DFT results

evGW@r²SCAN run on Ba4PtO6 [#167], neutral Ba self-interstitial (Ba_i), 44 atoms/cell finished: computed width of the largest electronic gap close to EF = 2.839 eV, computed ε(lowest unoccupied) − ε(highest occupied) = 2.839 eV
GGA-PBEsol run on (010) Rb2CdZn2S4 surface [#12], 3.9 Å slab finished: EA = 1.89 eV
HSE run on (001) K2CdSnS4 surface [#121], 16.8 Å slab finished: EA = 5.24 eV
r²SCAN run on ZrAgZn2 [#123], Na on the Zr site (Na_Zr), site fraction 1/8 (remark: doubtful: the average over energy may be far from the value at the Fermi level itself, and can even change the other way) finished: density of states within about 0.4 eV of the Fermi energy = 0.487 states/eV per atom
MGGAC run on BeHg3S4 [#215] finished: hole eff. mass (directional harmonic avg.) = 0.927 m0
GGA-PBEsol run on AgCuAl3 [#164], Pd on the Ag site (Pd_Ag), site fraction 1/8 finished: ΔE_sub = -2.17 eV
HSE run on (10-10) MgCdZnS3 surface [#186], 6.9 Å slab finished: mean distance to the closest neighbouring atom = 2.306 Å, height difference between the highest and lowest nuclei in the film = 6.482 Å, shortest interatomic distance = 2.150 Å
PET-OMat-S (machine-learned potential) run on Ba4SnS5 [#87] finished: formation energy from the elements = -1.73 eV/atom
MACE-MPA-0 (machine-learned potential) run on ordered Mo0.5W0.5Ru3Ge4 [#146] finished: Voigt–Reuss–Hill shear modulus = 84.47 GPa, VRH Young's modulus = 218.1 GPa, C11 = 280.7 GPa, C12 = 111.9 GPa, C13 = 105.1 GPa, C33 = 369.4 GPa
HSE run on C15 YbPt2, Ir on the Pt site (Ir_Pt), site fraction 1/16 (remark: doubtful) finished: density of states within about 0.4 eV of the Fermi energy = 0.524 states/eV per atom
HSE run on (100) K2CaBr4 surface [#12], 12.2 Å slab finished: EA = 1.57 eV
HISS run on RuCuO4 [#30] finished: density of states within about 0.4 eV of the Fermi energy = 0.323 states/eV per atom